hexagonal WNbGe (P-62m, hexagonal) by r²SCAN → crystal density 12.05 g cm⁻³, average distance from each atom to its closest neighbor 2.605 Å, a-axis lattice constant 7.052 Å, cell parameter along the c axis 3.353 Å, ⟨dNN⟩ (Nb site, 13-fold coordination) 2.942 Å
tetragonal In2BaO2 (I41/amd, tetragonal) by r²SCAN → crystal density 5.627 g cm⁻³, average distance from each atom to its closest neighbor 2.235 Å, a-axis lattice constant 6.768 Å, cell parameter along the c axis 10.28 Å, ⟨dNN⟩ (In site, 2-fold coordination) 2.168 Å
monoclinic BiInO4 (P2/c, monoclinic) by r²SCAN → crystal density 8.217 g cm⁻³, average distance from each atom to its closest neighbor 2.092 Å, a-axis lattice constant 4.947 Å, b-axis length 5.876 Å, cell parameter along the c axis 5.395 Å, lattice angle β of the conventional cell 91.66 °
orthorhombic BiY2SbO8 (Cmmm, orthorhombic) by r²SCAN → crystal density 6.357 g cm⁻³, average distance from each atom to its closest neighbor 2.050 Å, a-axis lattice constant 6.917 Å, b-axis length 7.223 Å, cell parameter along the c axis 6.657 Å, ⟨dNN⟩ (Y site, 6-fold coordination) 2.244 Å